- AgPdAsO6 [P-31c]: r2SCAN C<sub>11</sub> 307 GPa, C<sub>12</sub> 135 GPa, C<sub>13</sub> 81.0 GPa, C<sub>33</sub> 161 GPa, C<sub>44</sub> 46.5 GPa, C<sub>15</sub> -6.8 GPa
- CsCuO [Cmcm]: r2SCAN+rVV10 C<sub>11</sub> 53.7 GPa, C<sub>12</sub> 23.2 GPa, C<sub>13</sub> 17.0 GPa, C<sub>22</sub> 26.9 GPa, C<sub>23</sub> 9.6 GPa, C<sub>33</sub> 52.8 GPa
- LuTe3 [Cmcm]: r2SCAN+rVV10 C<sub>11</sub> 105 GPa, C<sub>12</sub> 12.0 GPa, C<sub>13</sub> 76.3 GPa, C<sub>22</sub> 62.7 GPa, C<sub>23</sub> 10.6 GPa, C<sub>33</sub> 109 GPa
- Ba2Pd(AsO4)2 [C2/m]: r2SCAN C<sub>44</sub> 11.6 GPa, C<sub>55</sub> 21.7 GPa, C<sub>66</sub> 17.6 GPa, C<sub>15</sub> 2.1 GPa, C<sub>25</sub> 5.6 GPa, C<sub>35</sub> -4.7 GPa
- ZrRh6Al5 [Cmmm]: r2SCAN C<sub>44</sub> 103 GPa, C<sub>55</sub> 103 GPa, C<sub>66</sub> 113 GPa
- MgCo<sub>3</sub>P<sub>8</sub>O<sub>24</sub> [C2]: r2SCAN+U C<sub>46</sub> -5.0 GPa
- ZnSnSbP [Cc]: r2SCAN+rVV10 C<sub>11</sub> 113 GPa, C<sub>12</sub> 25.0 GPa, C<sub>13</sub> 46.2 GPa, C<sub>22</sub> 112 GPa, C<sub>23</sub> 46.2 GPa, C<sub>33</sub> 92.2 GPa
- Y<sub>3</sub>SbS [Cmcm]: r2SCAN+rVV10 C<sub>44</sub> 30.8 GPa, C<sub>55</sub> 51.6 GPa, C<sub>66</sub> 66.8 GPa
- PrMn2O5 [Pbam]: r2SCAN+U C<sub>44</sub> 90.6 GPa, C<sub>55</sub> 71.2 GPa, C<sub>66</sub> 73.4 GPa
- Ca<sub>3</sub>Ni<sub>7</sub>Cu<sub>2</sub> [R-3m]: r2SCAN C<sub>11</sub> 177 GPa, C<sub>12</sub> 82.5 GPa, C<sub>13</sub> 71.2 GPa, C<sub>33</sub> 207 GPa, C<sub>44</sub> 48.5 GPa, C<sub>14</sub> 8.3 GPa
- Y<sub>5</sub>Ir<sub>2</sub>Zn [I4/mcm]: r2SCAN C<sub>11</sub> 95.1 GPa, C<sub>12</sub> 61.6 GPa, C<sub>13</sub> 50.7 GPa, C<sub>33</sub> 77.0 GPa, C<sub>44</sub> 26.9 GPa, C<sub>66</sub> 33.6 GPa
- Nd<sub>2</sub>(HPO<sub>3</sub>)<sub>3</sub>·H<sub>2</sub>O [P2<sub>1</sub>/c]: r2SCAN C<sub>46</sub> -0.5 GPa
- CaRhAl<sub>11</sub> [C2/m]: r2SCAN C<sub>46</sub> -5.7 GPa
- Ba8Mg2Au [C2/m]: r2SCAN C<sub>44</sub> 6.8 GPa, C<sub>55</sub> 6.0 GPa, C<sub>66</sub> 9.9 GPa, C<sub>15</sub> -2.1 GPa, C<sub>25</sub> 0.7 GPa, C<sub>35</sub> -1.9 GPa
- Ca<sub>2</sub>ScHfO<sub>6</sub> [P2<sub>1</sub>/c]: r2SCAN C<sub>44</sub> 59.5 GPa, C<sub>55</sub> 49.9 GPa, C<sub>66</sub> 75.1 GPa, C<sub>15</sub> 0.9 GPa, C<sub>25</sub> 3.3 GPa, C<sub>35</sub> -1.3 GPa
- Zr<sub>5</sub>Pb<sub>3</sub>Ge [P6<sub>3</sub>/mcm]: r2SCAN C<sub>11</sub> 209 GPa, C<sub>12</sub> 72.1 GPa, C<sub>13</sub> 56.0 GPa, C<sub>33</sub> 198 GPa, C<sub>44</sub> 68.1 GPa
- Y<sub>4</sub>Ni<sub>6</sub>Al<sub>23</sub> [C2/m]: r2SCAN C<sub>46</sub> 8.2 GPa
- Y<sub>2</sub>(CN<sub>2</sub>)<sub>3</sub> [C2/m]: r2SCAN C<sub>46</sub> -0.1 GPa
- Ba<sub>5</sub>Sr<sub>4</sub>Ca<sub>3</sub> [P-1]: r2SCAN C<sub>44</sub> 4.3 GPa, C<sub>55</sub> 10.1 GPa, C<sub>66</sub> 6.1 GPa, C<sub>14</sub> -0.5 GPa, C<sub>15</sub> 0.1 GPa, C<sub>16</sub> 5.0 GPa
- Ca<sub>2</sub>CuGeSi<sub>2</sub> [Fmmm]: r2SCAN C<sub>44</sub> 38.6 GPa, C<sub>55</sub> 73.3 GPa, C<sub>66</sub> 37.5 GPa
- Tb<sub>2</sub>CuGe<sub>4</sub>O<sub>12</sub> [P-1]: r2SCAN C<sub>11</sub> 131 GPa, C<sub>12</sub> 75.9 GPa, C<sub>13</sub> 85.9 GPa, C<sub>22</sub> 177 GPa, C<sub>23</sub> 85.2 GPa, C<sub>33</sub> 198 GPa
- Pb2CoTeO6 [P-1]: r2SCAN+U C<sub>11</sub> 222 GPa, C<sub>12</sub> 105 GPa, C<sub>13</sub> 96.2 GPa, C<sub>22</sub> 208 GPa, C<sub>23</sub> 100 GPa, C<sub>33</sub> 213 GPa
- TiIr<sub>2</sub>Cu [P4/mmm]: r2SCAN C<sub>11</sub> 380 GPa, C<sub>12</sub> 188 GPa, C<sub>13</sub> 217 GPa, C<sub>33</sub> 335 GPa, C<sub>44</sub> 145 GPa, C<sub>66</sub> 159 GPa
- Ba<sub>2</sub>LaZrO<sub>6</sub> [C2/m]: r2SCAN C<sub>11</sub> 170 GPa, C<sub>12</sub> 61.1 GPa, C<sub>13</sub> 84.1 GPa, C<sub>22</sub> 165 GPa, C<sub>23</sub> 78.3 GPa, C<sub>33</sub> 170 GPa
- orthorhombic Rh2CuB [Cmcm]: r2SCAN C<sub>44</sub> 103 GPa, C<sub>55</sub> 77.1 GPa, C<sub>66</sub> 112 GPa
- BaSrSiSe<sub>4</sub> [P2<sub>1</sub>/m]: r2SCAN+rVV10 C<sub>44</sub> 19.6 GPa, C<sub>55</sub> 25.3 GPa, C<sub>66</sub> 7.1 GPa, C<sub>15</sub> -16.4 GPa, C<sub>25</sub> 1.4 GPa, C<sub>35</sub> 7.5 GPa
- Mg<sub>2</sub>Ni<sub>2</sub>Zn [Immm]: r2SCAN C<sub>44</sub> 30.9 GPa, C<sub>55</sub> 34.7 GPa, C<sub>66</sub> 58.0 GPa
- CrCo2Pd9 [P4/mmm]: r2SCAN C<sub>11</sub> 213 GPa, C<sub>12</sub> 164 GPa, C<sub>13</sub> 145 GPa, C<sub>33</sub> 219 GPa, C<sub>44</sub> 80.6 GPa, C<sub>66</sub> 92.0 GPa
- Er<sub>2</sub>Mo<sub>2</sub>C<sub>3</sub> [C2/m]: r2SCAN C<sub>46</sub> 10.7 GPa
- Ba<sub>3</sub>P<sub>2</sub>Se<sub>8</sub> [P2<sub>1</sub>/c]: r2SCAN+rVV10 C<sub>11</sub> 56.2 GPa, C<sub>12</sub> 17.0 GPa, C<sub>13</sub> 20.3 GPa, C<sub>22</sub> 64.1 GPa, C<sub>23</sub> 22.1 GPa, C<sub>33</sub> 61.6 GPa
- Y<sub>2</sub>NiGa<sub>3</sub> [Pmm2]: r2SCAN C<sub>11</sub> 98.3 GPa, C<sub>12</sub> 64.8 GPa, C<sub>13</sub> 51.7 GPa, C<sub>22</sub> 170 GPa, C<sub>23</sub> 62.0 GPa, C<sub>33</sub> 191 GPa
- Rb2PO3F [Pnma]: r2SCAN C<sub>44</sub> 10.7 GPa, C<sub>55</sub> 13.8 GPa, C<sub>66</sub> 5.8 GPa